According to AM05, W substituting for Si in Ta2Si in I4/mcm (1 in 8) (remark: doubtful: it includes the strain energy of another functional's geometry) has an energy of substitution of 3.5 eV.

At the hybrid DFT (HSE06) level, Mn substituting for Al (site 2 of 2) in D022 VAl3 in I4/mmm (1 in 27) (remark: doubtful) shows an energy of substitution of 0.8 eV.

At the DFT-LDA level, platinum substituting for iridium (9-fold site) in Ir₅Sn₇ in I4mm (substituted fraction x = 1/15) (remark: doubtful: it includes the strain energy of another functional's geometry) shows an energy of substitution of -0.4 eV.

According to SevenNet-0 (machine-learned potential), Cd substituting for Y in SrYCuS3 in Cmcm (1 in 6) has an energy of substitution of 4.4 eV.

According to DFT (PBEsol), mercury substituting for copper in CuCdAlTe₃ in Cm (substituted fraction x = 1/6) (remark: doubtful) has an energy of substitution of 0.7 eV.

At the hybrid DFT (HSE06) level, barium substituting for lanthanum in La₂ScIr₄Ga₃ in C222 (substituted fraction x = 1/6) shows an energy of substitution of 1.5 eV.

According to r2SCAN+D3(BJ), cobalt substituting for germanium in GeS₂ in P4₂/nmc (substituted fraction x = 1/8) (remark: doubtful) has an energy of substitution of 1.2 eV.

At the DFT-LDA level, sulfur substituting for chlorine in Sr₃SiCl₂ in C2/m (substituted fraction x = 1/10) (remark: doubtful: it includes the strain energy of another functional's geometry) shows an energy of substitution of -0.2 eV.

According to DFT (PBEsol), Ca substituting for In in rock-salt InSe in Fm-3m (1 in 16) has an energy of substitution of -2.8 eV.

According to r2SCAN+rVV10, phosphorus substituting for selenium (site 2 of 5) in Cd₇ZnSe₅Te₃ in Pm (substituted fraction x = 1/10) (remark: doubtful: it includes the strain energy of another functional's geometry) has an energy of substitution of 2.0 eV.

At the PET-OMat-S (machine-learned potential) level, lead substituting for aluminum in Ti₅ZnAl₂ in C2/m (substituted fraction x = 1/8) shows an energy of substitution of 1.3 eV.

At the hybrid DFT (HSE06) level, nitrogen substituting for oxygen in AuO in I4₁/a (substituted fraction x = 1/16) shows an energy of substitution of 2.5 eV.

According to DFT (PBEsol), platinum substituting for ruthenium (7-fold site) in Ru₃Co₄Ge₂Si₂ in P3m1 (substituted fraction x = 1/9) has an energy of substitution of -0.5 eV.

According to MACE-MPA-0 (machine-learned potential), Mn substituting for Ni in CoNi2Sn4 in R-3m (1 in 8) has an energy of substitution of 0.8 eV.

At the PET-MAD-S 1.6 (machine-learned potential) level, tin substituting for germanium (next to 6 Cu and 3 Rh) in CuRhGe in P6̄2m (substituted fraction x = 1/9) (remark: doubtful: it relaxed to a cell whose proportions differ from the given one's by over 8%) shows an energy of substitution of 0.6 eV.

At the hybrid DFT (HSE06) level, lithium substituting for magnesium (4-fold site) in Mg₂Ge in P31m (substituted fraction x = 1/18) shows an energy of substitution of -0.2 eV.

According to r2SCAN+rVV10, gallium substituting for silicon (site 4 of 6) in Sn₂Ge₂Si₃ in Cm (substituted fraction x = 1/18) (remark: doubtful: it includes the strain energy of another functional's geometry) has an energy of substitution of -0.1 eV.

According to DFT-LDA, tin substituting for germanium in alpha-cristobalite GeO₂ (substituted fraction x = 1/8) has an energy of substitution of 1.3 eV.

At the r2SCAN+rVV10 level, silver substituting for iridium in Sr₄IrO₆ in R3̄c (substituted fraction x = 1/4) (remark: doubtful: it includes the strain energy of another functional's geometry) shows an energy of substitution of 2.5 eV.

At the hybrid DFT (HSE06) level, tellurium substituting for phosphorus in Ba₅SbP₂ in Fmmm (substituted fraction x = 1/8) (remark: doubtful: it includes the strain energy of another functional's geometry) shows an energy of substitution of -0.5 eV.

According to DFT-LDA, Bi substituting for Y in M-YTaO4 in C2/c (1 in 8) (remark: doubtful: it includes the strain energy of another functional's geometry) has an energy of substitution of 7.1 eV.

At the HSE06+D3(BJ) level, rhenium substituting for silicon in orthorhombic SiSe₂ (substituted fraction x = 1/16) (remark: doubtful: it includes the strain energy of another functional's geometry) shows an energy of substitution of 3.0 eV.

At the DFT (r2SCAN) level, lead substituting for indium in InGa₂N₃ in Pmn2₁ (substituted fraction x = 1/4) shows an energy of substitution of 2.5 eV.

According to DFT (PBEsol), selenium substituting for tellurium (site 1 of 2) in InSbTe₂ in R3m (substituted fraction x = 1/14) has an energy of substitution of -0.2 eV.